Computed values

aqueous [Cu(C4H4O6)(H2O)2]⁻ ion, roughly seesaw, singlet, ligand bound by 2 alcohol OH, protonated at coordinated alcohol O ×2; ligand, in any protonation state: L-tartrate by ωB97M-V/SMD//B3LYP-D4 with no outer waters -> lowest Wiberg bond order from Cu to the ligand's alcohol OH 0.04, highest Wiberg bond order from Cu to the ligand's alcohol OH 0.05, Cu–OH₂ bond order (Wiberg) 0.19